Simulation summary

| compound | space group | system | functional | remark | result |
|---|---|---|---|---|---|
| BiSbSeTe2 | - | bromine-on-tellurium substitution (next to 3 Bi) in a sheet, 7.14% Br doping | DFT (LDA) | doubtful | WF 4.1 eV |
| MnRu4FeGa2 | P4/mmm | Zn substituting for Ga (site 1 of 2), 1 in 8 | DFT (r2SCAN) | - | length of lattice vector a 4.208 angstrom; lattice constant c 5.954 angstrom; average nearest-neighbor distance at the 8-coordinate dopant site 2.583 angstrom; relative change in volume per atom -0.121 % |
| CoNi2Ga3 intermetallic | #123 | (101) surface, 10.7 Å thick film | SevenNet-0 (machine-learned potential) | - | surface energy per unit area 1.4 J m-2 |
| Au3In2Sb (gold indium antimonide) | #63 | (010) surface, 3.7 Å thick film | DFT (r2SCAN) | - | surface energy per unit area 0.5 J m-2 |
| BiRu2AlO6 | R3 | In substituting for Al, 1 in 4 | MS0 | doubtful: it includes the strain energy of another functional's geometry | substitution energy E_sub 3.5 eV |
| TaMoO4 | I41md | (110) surface, 7.3 Å film | DFT (PBEsol) | - | WF 5.0 eV |
| Ba2CuF6 (barium copper fluoride) | #64 | - | hybrid DFT (HSE06) | - | calculated energy separation between the highest filled and lowest empty states 4.751 eV; largest local magnetic moment (spin contribution) 0.822 Bohr magnetons |
| Sr3Pt4Ge2 (strontium platinum germanide) | #12 | potassium-on-strontium substitution (12-fold site), 1 out of 9 | WC | - | electronic DOS in a window of about ±0.4 eV centered on the Fermi energy 0.430 states/eV per atom |
| V5Ru6Si (vanadium ruthenium silicide) | #65 | - | MACE-MPA-0 (machine-learned potential) | - | E_f -0.4 eV per atom |
| Fe5PtPdNi3 intermetallic | #38 | - | DFT (r2SCAN) | - | net magnetization 1.7 μB/atom |
| (110)-oriented alpha-zirconium monosilicide surface | - | 5.0 Å thick film | SG4 | doubtful: it includes the strain energy of another functional's geometry | surface energy per unit area 2.2 J m-2 |
| TaGe2 | P6222 | (0001) surface, 6.7 Å film | DFT (PBEsol) | - | electronic DOS in a window of about ±0.2 eV centered on the Fermi energy 0.948 states/eV per atom |
| Hf2RhAl3 intermetallic | #166 | iron-on-rhodium substitution, 1 out of 4 | hybrid DFT (HSE06) | - | electronic DOS in a window of about ±0.4 eV centered on the Fermi energy 0.516 states/eV per atom; spin polarization near EF 1.13 %; total spin magnetic moment of the cell 2.035 Bohr magnetons; largest local magnetic moment (spin contribution) 3.084 Bohr magnetons |
| CoAgCu | C2/m | (001) surface, 13.5 Å film | DFT (PBEsol) | - | net magnetization 0.6 μB/atom |
| (010)-oriented dihafnium nitride surface | #58 | 5.4 Å thick film | hybrid DFT (HSE06) | - | WF 3.6 eV |
| Ta5Nb3C8 (tantalum niobium carbide) | #123 | neutral niobium vacancy defect (site 1 of 2), 32 atoms/cell | hybrid DFT (HSE06) | - | electronic DOS in a window of about ±0.4 eV centered on the Fermi energy 0.266 states/eV per atom |